Computed values

* As$_2$Te$_2$Se (space group R3m, No. 160): PBE+D3(BJ) lowest q = 0 optical phonon frequency ν$_{opt}$ (minus sign if imaginary) 25.68 cm^-1
* O1-nickel(IV) oxide (space group P$\bar{3}$m1, No. 164), ε$_{biax}$ = +0.75% in the (0001) plane: PET-OMAD-S+D3(BJ) (machine-learned potential) lowest q = 0 optical phonon frequency ν$_{opt}$ (minus sign if imaginary) 475.2 cm^-1
* AlCuSiSe$_4$ (space group I$\bar{4}$, No. 82): PBE incompressibility 41 GPa
* CaCu5-type Co$_5$La: PBEsol mass per unit volume 8.704 g/cc, mean nearest-neighbour distance 2.496 Å, cell length a 4.932 Å, unit-cell parameter c 3.927 Å, average distance from the Co site to its first coordination shell 2.439 Å; vs experimental value: density = 8.03 g/cm³ (approximate), a = 5.1, c = 3.968 Å (CaCu5 type)
* copper rhodium arsenide (CuRhAs) (space group P$\bar{6}$2m, No. 189): PET-OMat-S (machine-learned potential) Voigt–Reuss–Hill shear modulus 14.68 GPa, Hill Young's modulus E$_H$ 42.62 GPa, stiffness matrix element C11 210.8 GPa, stiffness matrix element C12 147.8 GPa, stiffness matrix element C13 122.6 GPa, stiffness matrix element C33 147.2 GPa
* Si$_8$C$_5$Ge$_3$ (space group Cm, No. 8): PET-OMat-S (machine-learned potential) E$_{form}$ 0.21 eV per atom
* Ba2TiSnO6 (space group P4/mmm), -1.5% biaxial strain in the (001) plane: MACE-MPA-0+D3(BJ) (machine-learned potential) strain energy per atom 6.213 meV per atom, average in-plane stress (σ$_{xx}$ + σ$_{yy}$)/2 (tensile > 0) -5.088 GPa
* ordered GeS$_{0.125}$Se$_{0.875}$ (space group Pm, No. 6): rev-vdW-DF2 E$_{form}$ -0.26 eV per atom
* Cr2O3 (space group R-3c), +1.5% uniaxial strain along [11-20]: PBEsol cell length a 4.849 Å, unit-cell parameter c 13.64 Å, mass per unit volume 5.404 g/cc, mean nearest-neighbour distance 1.940 Å, smallest first-neighbour distance of oxygen 1.940 Å, largest O–ligand distance in the first coordination shell 2.001 Å; vs experimental value: unstrained Cr2O3 (corundum, R-3c): a = 4.958 Å (298 K); unstrained Cr2O3 (eskolaite, R-3c): density = 5.245 g/cm³ (299 K, X-ray cell volume)
* SnZnO2 (space group P-4m2): PBE average DOS within approximately ±0.2 eV of the Fermi level 0.049 states/eV per atom
* CsGeIBr2 (space group P4/mmm): r2SCAN+D3(BJ) (remark: doubtful: it includes the strain energy of another functional's geometry) E$_{form}$ -1.31 eV per atom
* ordered Ta$_{0.5}$Nb$_{0.5}$WSe$_4$ (space group Cmmm, No. 65): PET-OMAD-S (machine-learned potential) V/N 21.8 Å3/atom
* ordered Mg$_{0.75}$Zn$_{0.25}$O (space group Cmmm, No. 65), +2.4% biaxial strain in (001), no Poisson relaxation: PBEsol strain energy per atom 12.62 meV per atom, average in-plane stress (σ$_{xx}$ + σ$_{yy}$)/2 (tensile > 0) 8.864 GPa
* scandium orthoaluminate (space group R32, No. 155): revPBE (remark: doubtful) m$_h$* (harmonic average over directions) 1.761 mₑ
* V$_4$TaCN$_4$ (space group P3m1, No. 156): MACE-MPA-0 (machine-learned potential) incompressibility 283 GPa
* In$_3$GaSbBi$_3$ (space group Pmm2, No. 25), uniaxial strain ε = +0.5% along [100]: PBEsol strain energy per atom 0.119 meV per atom, tension-positive uniaxial stress 0.211 GPa
* ordered Hf$_{0.5}$Zr$_{0.5}$S$_{1.5}$Se$_{0.5}$ (space group P3m1, No. 156), uniaxial strain ε = +2% along [0001]: MACE-MPA-0+D3(BJ) (machine-learned potential) (remark: without LO-TO splitting) maximum zone-center phonon frequency (no LO-TO splitting) 323 cm^-1
* lanthanum magnesium indium carbide (La$_6$MgInC$_2$) (space group P4/mmm, No. 123): AM05 calculated band gap 0.00 eV
* CuAu-ordered GaAs$_{0.5}$P$_{0.5}$, ε$_{biax}$ = +1% in the (001) plane: PBE (remark: doubtful) average high-frequency dielectric constant 13.34, directionally averaged long-wavelength refractive index 3.652
* lithium nitrate (space group R$\bar{3}$c, No. 167): MACE-MPA-0 (machine-learned potential) stiffness matrix element C44 19.96 GPa
* ordered Ge$_{0.25}$Si$_{0.75}$O$_2$ (space group P2/m, No. 10), +3% strain along the [100] axis, no transverse cell relaxation: PET-MAD-S 1.6 (machine-learned potential) strain energy per atom 8.496 meV per atom, tension-positive uniaxial stress 10.71 GPa
* ordered PbS$_{0.2}$Se$_{0.4}$Te$_{0.4}$ (space group R3m, No. 160), ε$_{biax}$ = +2.4% in the (0001) plane: GFN1-xTB (tight binding) strain energy per atom 7.072 meV per atom, average in-plane stress (σ$_{xx}$ + σ$_{yy}$)/2 (tensile > 0) 1.793 GPa
* ordered CuMnAs$_{0.5}$Sb$_{0.5}$ (space group P4mm, No. 99): PBEsol (remark: not the ground state) E$_{form}$ 0.11 eV per atom
* NbW$_2$Mo intermetallic (space group Pmmm, No. 47): PBEsol V/N 16.0 Å3/atom